Simulation summary

compound & space group & system & theory & result \\
\hline
SrV₀.₂₅Ru₀.₇₅O₃ & Pm-3m, #221 & configurationally random alloy & r²SCAN+U & mean nearest-neighbor V–O bond distance 1.94 Å; mean nearest-neighbor Ru–O bond distance 1.98 Å \\
ordered RbSbSe₁.₅S₀.₅ & P1, #1 & small hole polaron & r²SCAN+rVV10 & energy gain upon self-trapping 0.24 eV; trap level above the valence band edge 0.77 eV; lattice distortion energy 0.53 eV \\